DFT results

Within r2SCAN+rVV10, Cs₂PuCl₆ in No. 164 is found to have a magnetic moment of 0.44 Bohr magnetons per atom.
TlInS2 in P3121 was studied in r2SCANh, where its E_form equals -0.61 eV atom⁻¹.
Within DFT-r2SCAN, La₂Rh₂Cd in No. 127 is found to have a ratio of the DOS at EF to the average DOS on the emptier side of 0.95 and an electronic density of states (DOS) averaged over the emptier side of 0.69 per eV per atom.
LuHfIr₂ in No. 225 was studied in DFT-PBE, where its average volume per atom equals 18.3 Å³/atom.
Ca2VO4 in I4/mmm was studied in r2SCAN+U, where its magnetic moment equals 0.00 Bohr magnetons per atom.
Within DFT-PBE, PbHfF7 in Pm is found to have a calculated band gap Eg of 1.14 eV.
TlSnF₃ in No. 8 was studied in r2SCAN+rVV10, where its average volume per atom equals 18.6 Å³/atom.
Within r2SCAN+rVV10, Pb2ZnF6 in Aea2 is found to have an E_form of -2.61 eV atom⁻¹.
KAgAu₂Se₂ in No. 12 (temperature: 300, doping: 20) was studied in a constant relaxation time in r2SCAN with spin-orbit coupling, where its n-type Seebeck coefficient S (CRTA, n = 10²⁰ cm⁻³, T = 300 K) equals -69 uV/K and its p-type Seebeck coefficient S (CRTA, p = 10²⁰ cm⁻³, T = 300 K) equals 95 uV/K.
Within the learned potential PET-OMATPES, at its own relaxed structure and not DFT's, CuPaPuO₅ in No. 160 is found to have a MLIP-relaxed volume of 15.37 Å³/atom, a ML-potential energy of formation for structures optimised with the same potential of -2.913 eV atom⁻¹ and a MLIP energy above competing phases (MLIP-relaxed structures) of 231 meV/atom.
Within DFT-r2SCAN, LiPtGe₄ in No. 140 (NM calculation) is found to have an average volume per atom of 16.7 Å³/atom.
PdSnBr₆ in No. 146 was studied in rev-vdW-DF2, where its calculated band gap Eg equals 0.28 eV.
ScNiInAl4 in P4/mmm was studied in DFT-r2SCAN, where its modulus of elasticity in shear equals 61 GPa and its Young's modulus E equals 152 GPa.
Within PBEsol, Reuss's bound at 300 K, BiScO₃ in No. 161 is found to have a PBEsol Reuss bulk modulus KR at 300 K of 95 GPa.
Within DFT-r2SCAN, Th₄Pa₃Ru₃ in No. 63 is found to have a crystal density of 12.26 g/cm³, a formation energy with respect to competing phases of 133 meV/atom, a cohesive energy of the solid of 6.45 eV atom⁻¹ and an electronic density of states at the Fermi level N(EF) of 1.08 per eV per atom.
Within r2SCAN+U, CaCrO3 in Pnma is found to have a ferromagnetic stabilization energy relative to the lowest competing magnetic order of -12.8 meV per magnetic atom.